Within r2SCAN+rVV10, MnInAlTe4 in I-4 (600 K) is found to have a lattice thermal conductivity within one 100 nm grain (a) of 1.0 W/(m K), a lattice thermal conductivity within one 100 nm grain (b) of 1.0 W/(m K) and a lattice thermal conductivity within one 100 nm grain (c) of 1.4 W/(m K). La2FeGaO6 in P2_1/c (300 K) was studied in r2SCAN+U, where its lattice thermal conductivity within one 100 nm grain (a) equals 3.4 W/(m K), its lattice thermal conductivity within one 100 nm grain (b) equals 3.1 W/(m K) and its lattice thermal conductivity within one 100 nm grain (c) equals 3.1 W/(m K).